Calculated properties

At the r²SCAN level, monoclinic As1 C1 Cu1 Li2 O7 (space group P2$_{1}$/m) shows an electrons per atom (filled shells, Cu 3d) of 9.1, a band centre from the valence band top (filled shells, Cu 3d) of -2.74 eV, an electrons per atom (filled shells, C 2p) of 1.4, a band centre from the valence band top (filled shells, C 2p) of -5.90 eV, an electrons per atom (filled shells, As 4s) of 0.5 and a band centre from the valence band top (filled shells, As 4s) of -9.05 eV. At the r²SCAN level, triclinic Al1 Au2 Pd4 (space group P1) shows an electrons per atom (filled shells, Pd 4d) of 9.4, a band centre from the Fermi level (filled shells, Pd 4d) of -2.65 eV, an electrons per atom (filled shells, Au 5d) of 9.7, a band centre from the Fermi level (filled shells, Au 5d) of -4.31 eV, an electrons per atom (filled shells, Al 3p) of 2.0 and a band centre from the Fermi level (filled shells, Al 3p) of -4.09 eV. According to r²SCAN, hexagonal As1 Sc5 Sn3 (space group P6$_{3}$/mcm) has an electrons per atom (filled shells, As 4s) of 1.6, a band centre from the Fermi level (filled shells, As 4s) of -11.46 eV, an electrons per atom (filled shells, As 4p) of 3.8 and a band centre from the Fermi level (filled shells, As 4p) of -3.41 eV. According to r²SCAN, hexagonal F6 Gd1 K2 (space group P$\bar{6}$2m) has an electrons per atom (filled shells, K 3p) of 6.0, a band centre from the valence band top (filled shells, K 3p) of -9.20 eV, an electrons per atom (filled shells, Gd 5d) of 0.9, a band centre from the valence band top (filled shells, Gd 5d) of -2.09 eV, an electrons per atom (filled shells, Gd 4f) of 7.0 and a band centre from the valence band top (filled shells, Gd 4f) of -0.53 eV. At the r2SCAN+rVV10 level, Y3SnTe2 (space group C2/c) shows an electrons per atom (filled shells, Y 4d) of 2.1, a band centre from the Fermi level (filled shells, Y 4d) of -3.09 eV, an electrons per atom (filled shells, Sn 5s) of 1.4, a band centre from the Fermi level (filled shells, Sn 5s) of -7.69 eV, an electrons per atom (filled shells, Sn 5p) of 3.3 and a band centre from the Fermi level (filled shells, Sn 5p) of -1.99 eV. According to r²SCAN, orthorhombic Cs1 F6 Pd1 Rh1 (space group Imma) has an electrons per atom (filled shells, F 2p) of 5.6 and a band centre from the valence band top (filled shells, F 2p) of -4.51 eV. According to r²SCAN, rhombohedral Au1 Se2 Sn1 (space group R$\bar{3}$m) has an electrons per atom (filled shells, Au 5d) of 9.6, a band centre from the Fermi level (filled shells, Au 5d) of -3.76 eV, an electrons per atom (filled shells, Sn 5s) of 1.7, a band centre from the Fermi level (filled shells, Sn 5s) of -6.61 eV, an electrons per atom (filled shells, Sn 5p) of 1.9 and an electrons per atom (filled shells, Se 4p) of 4.5. At the r²SCAN level, hexagonal Cu1 La1 Si1 (space group P$\bar{6}$m2) shows an electrons per atom (filled shells, Si 3p) of 3.3 and a band centre from the Fermi level (filled shells, Si 3p) of -2.18 eV. At the r2SCAN+rVV10 level, triclinic C$_{24}$H$_{32}$Cl$_{12}$N$_{6}$O$_{2}$Pd$_{3}$ (space group P$\bar{1}$) shows an electrons per atom (filled shells, N 2p) of 3.3, a band centre from the valence band top (filled shells, N 2p) of -7.78 eV, an electrons per atom (filled shells, H 1s) of 0.6, a band centre from the valence band top (filled shells, H 1s) of -7.21 eV, an electrons per atom (filled shells, Pd 4d) of 8.8 and a band centre from the valence band top (filled shells, Pd 4d) of -1.65 eV. According to r²SCAN, hexagonal Ir2 Na1 O9 Rb3 (space group P6$_{3}$/mmc) has an electrons per atom (filled shells, Rb 4p) of 6.0, a band centre from the Fermi level (filled shells, Rb 4p) of -9.75 eV, an electrons per atom (filled shells, Ir 5d) of 5.9, a band centre from the Fermi level (filled shells, Ir 5d) of -6.04 eV, an electrons per atom (filled shells, O 2p) of 4.8 and a band centre from the Fermi level (filled shells, O 2p) of -3.30 eV. According to r2SCAN+U, monoclinic O3 Pu1 Rb2 (space group C2/m) has an electrons per atom (filled shells, Rb 4p) of 5.9, a band centre from the valence band top (filled shells, Rb 4p) of -11.06 eV, an electrons per atom (filled shells, Pu 6d) of 1.5, a band centre from the valence band top (filled shells, Pu 6d) of -3.13 eV, an electrons per atom (filled shells, Pu 5f) of 4.8 and a band centre from the valence band top (filled shells, Pu 5f) of -1.51 eV. According to r²SCAN, orthorhombic Fe3 Ga2 Ni3 (space group Pmmm) has an electrons per atom (filled shells, Fe 3d) of 6.7, a band centre from the Fermi level (filled shells, Fe 3d) of -3.09 eV, an electrons per atom (filled shells, Ni 3d) of 8.8, a band centre from the Fermi level (filled shells, Ni 3d) of -2.22 eV, an electrons per atom (filled shells, Ga 4s) of 1.3 and a band centre from the Fermi level (filled shells, Ga 4s) of -7.55 eV. At the r²SCAN level, tetragonal Ga4 Ru5 Sc1 (space group P4/mmm) shows an electrons per atom (filled shells, Sc 3d) of 1.8, a band centre from the Fermi level (filled shells, Sc 3d) of -1.89 eV, an electrons per atom (filled shells, Ru 4d) of 7.5, a band centre from the Fermi level (filled shells, Ru 4d) of -1.97 eV, an electrons per atom (filled shells, Ga 4s) of 1.0 and a band centre from the Fermi level (filled shells, Ga 4s) of -7.34 eV. According to r²SCAN, tetragonal Cu1 Pt3 Sc2 Si4 (space group P$\bar{4}$m2) has an electrons per atom (filled shells, Si 3p) of 3.0 and a band centre from the Fermi level (filled shells, Si 3p) of -4.26 eV. At the r²SCAN level, tetragonal Ir1 Pd2 Pt1 (space group P4mm) shows an electrons per atom (filled shells, Ir 5d) of 7.8, a band centre from the Fermi level (filled shells, Ir 5d) of -3.44 eV, an electrons per atom (filled shells, Pd 4d) of 9.2, a band centre from the Fermi level (filled shells, Pd 4d) of -2.85 eV, an electrons per atom (filled shells, Pt 5d) of 8.9 and a band centre from the Fermi level (filled shells, Pt 5d) of -3.76 eV. According to r²SCAN, rhombohedral Ge2 Li2 Rh1 (space group R$\bar{3}$m) has an electrons per atom (filled shells, Rh 4d) of 8.5, a band centre from the Fermi level (filled shells, Rh 4d) of -2.83 eV, an electrons per atom (filled shells, Ge 4s) of 1.4, a band centre from the Fermi level (filled shells, Ge 4s) of -8.97 eV, an electrons per atom (filled shells, Ge 4p) of 3.0 and a band centre from the Fermi level (filled shells, Ge 4p) of -3.47 eV. At the r²SCAN level, tetragonal Al1 Rh2 Zr1 (space group I4/mmm) shows an electrons per atom (filled shells, Rh 4d) of 8.3, a band centre from the Fermi level (filled shells, Rh 4d) of -3.22 eV, an electrons per atom (filled shells, Zr 4d) of 2.9, a band centre from the Fermi level (filled shells, Zr 4d) of -3.41 eV, an electrons per atom (filled shells, Al 3p) of 2.2 and a band centre from the Fermi level (filled shells, Al 3p) of -3.66 eV. At the r²SCAN level, hexagonal Ca1 In9 Ir2 (space group P6/mmm) shows an electrons per atom (filled shells, Ir 5d) of 8.1, a band centre from the Fermi level (filled shells, Ir 5d) of -3.16 eV, an electrons per atom (filled shells, In 5s) of 1.1, a band centre from the Fermi level (filled shells, In 5s) of -6.02 eV, an electrons per atom (filled shells, In 5p) of 2.1 and a band centre from the Fermi level (filled shells, In 5p) of -3.70 eV. According to r²SCAN, rhombohedral C3 O1 Se3 Y8 (space group R$\bar{3}$m) has an electrons per atom (filled shells, Se 4p) of 4.6 and a band centre from the Fermi level (filled shells, Se 4p) of -4.41 eV. According to r²SCAN, hexagonal Na1 Pd6 Si4 (space group P$\bar{6}$m2) has an electrons per atom (filled shells, Pd 4d) of 9.3, a band centre from the Fermi level (filled shells, Pd 4d) of -4.14 eV, an electrons per atom (filled shells, Si 3p) of 2.8 and a band centre from the Fermi level (filled shells, Si 3p) of -4.22 eV. According to r²SCAN, TaNi12Ge3 (space group P4/mmm) has an electrons per atom (filled shells, Ta 5d) of 4.1, a band centre from the Fermi level (filled shells, Ta 5d) of -3.98 eV, an electrons per atom (filled shells, Ni 3d) of 8.9, a band centre from the Fermi level (filled shells, Ni 3d) of -2.28 eV, an electrons per atom (filled shells, Ge 4s) of 1.5 and a band centre from the Fermi level (filled shells, Ge 4s) of -10.03 eV. At the r²SCAN level, orthorhombic Cs1 F4 Lu1 (space group Cmcm) shows an electrons per atom (filled shells, Cs 5p) of 5.9, a band centre from the valence band top (filled shells, Cs 5p) of -4.86 eV, an electrons per atom (filled shells, Lu 5d) of 1.0, a band centre from the valence band top (filled shells, Lu 5d) of -2.74 eV, an electrons per atom (filled shells, Lu 4f) of 14 and a band centre from the valence band top (filled shells, Lu 4f) of -0.53 eV. According to r2SCAN+U, K4MgNp3O12 (space group Im-3m) has an electrons per atom (filled shells, O 2p) of 4.7 and a band centre from the valence band top (filled shells, O 2p) of -1.82 eV. According to r2SCAN+U, monoclinic As4 Fe3 H2 K1 O16 (space group C2/c) has an electrons per atom (filled shells, K 3p) of 6.0, a band centre from the valence band top (filled shells, K 3p) of -10.67 eV, an electrons per atom (filled shells, Fe 3d) of 5.6, a band centre from the valence band top (filled shells, Fe 3d) of -5.51 eV, an electrons per atom (filled shells, H 1s) of 0.3 and a band centre from the valence band top (filled shells, H 1s) of -6.84 eV. At the r2SCAN+rVV10 level, triclinic C$_{12}$H$_{14}$Cl$_{2}$N$_{2}$OS (space group P$\bar{1}$) shows an electrons per atom (filled shells, N 2p) of 3.6, a band centre from the valence band top (filled shells, N 2p) of -6.39 eV, an electrons per atom (filled shells, S 3p) of 4.4, a band centre from the valence band top (filled shells, S 3p) of -1.32 eV, an electrons per atom (filled shells, Cl 3p) of 5.1 and a band centre from the valence band top (filled shells, Cl 3p) of -3.39 eV. At the r²SCAN level, Zr6C2NSe3 (space group C2/m) shows an electrons per atom (filled shells, Zr 4d) of 2.8, a band centre from the Fermi level (filled shells, Zr 4d) of -3.43 eV, an electrons per atom (filled shells, C 2p) of 3.3, a band centre from the Fermi level (filled shells, C 2p) of -3.77 eV, an electrons per atom (filled shells, N 2p) of 4.1 and a band centre from the Fermi level (filled shells, N 2p) of -5.22 eV. According to r²SCAN, Hf2MoPd (space group P4/mmm) has an electrons per atom (filled shells, Hf 5d) of 2.9, a band centre from the Fermi level (filled shells, Hf 5d) of -2.18 eV, an electrons per atom (filled shells, Mo 4d) of 5.5, a band centre from the Fermi level (filled shells, Mo 4d) of -1.65 eV, an electrons per atom (filled shells, Pd 4d) of 9.2 and a band centre from the Fermi level (filled shells, Pd 4d) of -3.90 eV. According to r2SCAN+U, monoclinic Fe1 Li1 O7 P2 (space group C2) has an electrons per atom (filled shells, Fe 3d) of 5.6, a band centre from the valence band top (filled shells, Fe 3d) of -5.66 eV, an electrons per atom (filled shells, P 3p) of 1.1, a band centre from the valence band top (filled shells, P 3p) of -5.44 eV, an electrons per atom (filled shells, O 2p) of 5.1 and a band centre from the valence band top (filled shells, O 2p) of -2.95 eV. According to r2SCAN+rVV10, rhombohedral K1 S6 Sb1 Te2 (space group R3) has an electrons per atom (filled shells, K 3p) of 6.0, a band centre from the valence band top (filled shells, K 3p) of -13.15 eV, an electrons per atom (filled shells, Sb 5s) of 1.9, a band centre from the valence band top (filled shells, Sb 5s) of -8.03 eV, an electrons per atom (filled shells, Sb 5p) of 2.3 and an electrons per atom (filled shells, Te 5s) of 1.8. According to r2SCAN+rVV10, monoclinic Br6 Rh1 Sb1 (space group C2) has an electrons per atom (filled shells, Rh 4d) of 7.8, a band centre from the valence band top (filled shells, Rh 4d) of -2.64 eV, an electrons per atom (filled shells, Sb 5s) of 2.0, a band centre from the valence band top (filled shells, Sb 5s) of -8.08 eV, an electrons per atom (filled shells, Sb 5p) of 2.1 and an electrons per atom (filled shells, Br 4p) of 5.2. At the r²SCAN level, orthorhombic Ga5 Rh6 Sc1 (space group Cmmm) shows an electrons per atom (filled shells, Ga 4p) of 2.1 and a band centre from the Fermi level (filled shells, Ga 4p) of -4.61 eV. At the r²SCAN level, hexagonal Cu6 Sn1 Zn1 (space group P$\bar{6}$m2) shows an electrons per atom (filled shells, Sn 5p) of 3.5 and a band centre from the Fermi level (filled shells, Sn 5p) of -4.33 eV.